Crystal; Symmetry; System; Theory; Calculated direct gap Eg,dir [eV]; experimental value
ScPb2SbO6; P4/mmm; -3% uniaxial strain along [110], other dimensions held; SCAN; 2.461; -
ZrSe3; P2_1/m; +1.5% strain along the [100] axis, no transverse cell relaxation; rev-vdW-DF2; 0.484; -
InGaAlAs3; Imm2; -; HSE06@PBE; 1.213; -
rhombohedral BaTiO3; R3m; -; HSE; 4.485; BaTiO3 (P4mm): smallest direct gap 3.05 eV (298 K, optical absorption)